First-principles data

SnSrBa<sub>2</sub>N in P4/mmm, no. 123
functional: r2SCAN+rVV10
DOS(E<sub>F</sub>) (with SOC): 0.61 per eV per atom

Al<sub>7</sub>Ag<sub>2</sub>Sc<sub>3</sub> in R-3m, no. 166
functional: r²SCAN
3d-projected local density of states at the Fermi level per eV per scandium atom: 0.92
4d-projected local density of states at the Fermi level per eV per silver atom: 0.040
3p-projected local density of states at the Fermi level per eV per aluminum atom: 0.18

Pa<sub>3</sub>O<sub>8</sub> in P-62m, no. 189
functional: r²SCAN
distance between the nearest protactinium and oxygen atoms: 2.10 Å

BiCaBa<sub>2</sub>O<sub>6</sub> in R-3, no. 148
functional: HSE
largest unsigned sphere-projected magnetic moment among oxygen sites: 0.17 μB